First-principles data

Cu3Au-type Pt3Sn, Ag on the Sn site (Ag_Sn), 1 in 8 / r2SCAN / DOS near EF (about ±0.4 eV): 0.464 states/eV per atom
V-Ru-Co-Ga compound VRuCoGa in P4mm, no. 99, neutral Ru-site vacancy (v_Ru), 32-atom cell / SOGGA11 / DOS near EF (about ±0.4 eV): 0.919 states/eV per atom / spin polarisation in the vicinity of the Fermi level: 15.20 % / total magnetization of the cell: 5.584 Bohr magnetons / maximum local spin moment: 0.551 Bohr magnetons
MAX-phase Ti2AlN / MGGAC / DOS near EF (about ±0.4 eV): 0.406 states/eV per atom
Ir-Rh-Ga compound Ir2RhGa4 in I4/mmm, no. 139 / PBEsol / DOS near EF (about ±0.4 eV): 0.434 states/eV per atom
CuAg3 in P63/mmc / SCAN / DOS near EF (about ±0.4 eV): 0.294 states/eV per atom
Ru-Ir-Ni-Al compound RuIrNi2Al4 in R-3m, no. 166, neutral Al antisite on the Ir site (Al_Ir), 32-atom cell / r2SCAN / DOS near EF (about ±0.4 eV): 0.444 states/eV per atom
Hf-Ta-Mo compound HfTa5Mo6 in Immm, no. 71, neutral Ta-site vacancy (V_Ta) (site 3 of 3), 24-atom cell / HSE06 / DOS near EF (about ±0.4 eV): 0.809 states/eV per atom
antiperovskite Y3SnC, In on the Sn site (In_Sn), 1 in 8 / HSE06 / DOS near EF (about ±0.4 eV): 0.368 states/eV per atom
indium titanium zinc nitride In2TiZnN in P4/mmm, no. 123 / r2SCAN / DOS near EF (about ±0.4 eV): 0.676 states/eV per atom
Ti6Ni7Al16 in Fm-3m, Si substituting for Al (12-fold site), 1 in 16 / BEEF-vdW / DOS near EF (about ±0.4 eV): 0.444 states/eV per atom
Ca-Pt-Pd compound Ca2PtPd in P4/mmm, no. 123, Ag on the Pd site (Ag_Pd), 1 in 8 / r2SCAN+rVV10 / DOS near EF (about ±0.4 eV): 0.261 states/eV per atom
PuRh3 in R-3m / HSE06 (remark: doubtful: a missing or small moment may come from starting with too little spin, or none) / DOS near EF (about ±0.4 eV): 1.356 states/eV per atom
Y-Pt-Pd compound YPt2Pd in P4/mmm, no. 123, Al on the Pt site (Al_Pt), 1 in 16 / SOGGA / DOS near EF (about ±0.4 eV): 0.503 states/eV per atom
La-Pd-Zn-Ga compound La2PdZn4Ga3 in P-4m2, no. 115 / r2SCAN+SOC / DOS near EF (about ±0.4 eV): 0.412 states/eV per atom
AuCu3 in I4/mmm, Li substituting for Cu (site 1 of 2), 1 in 24 / HSE06 / DOS near EF (about ±0.4 eV): 0.239 states/eV per atom
uranium nitride chloride in P4/nmm, no. 129 / PBEsol+U (remark: doubtful) / DOS near EF (about ±0.4 eV): 0.016 states/eV per atom / spin polarisation in the vicinity of the Fermi level: 100 %